Computed values

## Pt3Ge2 (Cmcm)
RPBE results
remark: not checked against measurements; the lattice has imaginary phonons at 295 K in one or more functionals
Sharvin conductance per unit area through the (001) plane: 0.509 ×10¹⁵ S/m²
Sharvin conductance per unit area through the (100) plane: 0.702 ×10¹⁵ S/m²
Sharvin conductance per unit area through the (010) plane: 0.453 ×10¹⁵ S/m²
Sharvin conductance per unit area through the (110) plane: 0.683 ×10¹⁵ S/m²
Sharvin conductance per unit area through the (101) plane: 0.661 ×10¹⁵ S/m²
Sharvin conductance per unit area through the (011) plane: 0.490 ×10¹⁵ S/m²

## CaNiIn4 (Cmcm)
HSE06 results
remark: not checked against measurements
Sharvin conductance per unit area through the (001) plane: 0.453 ×10¹⁵ S/m²
Sharvin conductance per unit area through the (100) plane: 0.555 ×10¹⁵ S/m²
Sharvin conductance per unit area through the (010) plane: 0.383 ×10¹⁵ S/m²
Sharvin conductance per unit area through the (110) plane: 0.549 ×10¹⁵ S/m²
Sharvin conductance per unit area through the (101) plane: 0.530 ×10¹⁵ S/m²
Sharvin conductance per unit area through the (011) plane: 0.456 ×10¹⁵ S/m²

## WPt2 (Immm)
RPBE results
remark: not checked against measurements
Sharvin conductance per unit area through the (111) plane: 1.00 ×10¹⁵ S/m²
direction-averaged specific Sharvin conductance: 0.823 ×10¹⁵ S/m²

## LuCu2 (Imma)
r²SCAN+SOC results
remark: not checked against measurements
Sharvin conductance per unit area through the (001) plane: 0.520 ×10¹⁵ S/m²
Sharvin conductance per unit area through the (100) plane: 0.760 ×10¹⁵ S/m²
Sharvin conductance per unit area through the (010) plane: 0.523 ×10¹⁵ S/m²
Sharvin conductance per unit area through the (110) plane: 0.747 ×10¹⁵ S/m²
Sharvin conductance per unit area through the (101) plane: 0.708 ×10¹⁵ S/m²
Sharvin conductance per unit area through the (011) plane: 0.525 ×10¹⁵ S/m²

## Lu2Ni2Al (Immm)
PBEsol results
remark: not checked against measurements
Sharvin conductance per unit area through the (001) plane: 0.530 ×10¹⁵ S/m²
Sharvin conductance per unit area through the (100) plane: 0.687 ×10¹⁵ S/m²
Sharvin conductance per unit area through the (010) plane: 0.386 ×10¹⁵ S/m²
Sharvin conductance per unit area through the (110) plane: 0.612 ×10¹⁵ S/m²
Sharvin conductance per unit area through the (101) plane: 0.696 ×10¹⁵ S/m²
Sharvin conductance per unit area through the (011) plane: 0.439 ×10¹⁵ S/m²

## CaAu2 (Imma)
LAK results
remark: not checked against measurements
Sharvin conductance per unit area through the (111) plane: 0.491 ×10¹⁵ S/m²
direction-averaged specific Sharvin conductance: 0.463 ×10¹⁵ S/m²

## YPtGe2 (Immm), r2SCAN structure, axes a < b < c
r2SCAN results
Sharvin conductance per unit area through the (111) plane: 0.328 ×10¹⁵ S/m²

## WNi4 (I4/m)
TASK results
remark: not checked against measurements
Sharvin conductance per unit area through the (001) plane: 0.761 ×10¹⁵ S/m²
Sharvin conductance per unit area through the (100) plane: 0.531 ×10¹⁵ S/m²
Sharvin conductance per unit area through the (110) plane: 0.533 ×10¹⁵ S/m²
Sharvin conductance per unit area through the (101) plane: 0.704 ×10¹⁵ S/m²
Sharvin conductance per unit area through the (111) plane: 0.677 ×10¹⁵ S/m²
direction-averaged specific Sharvin conductance: 0.614 ×10¹⁵ S/m²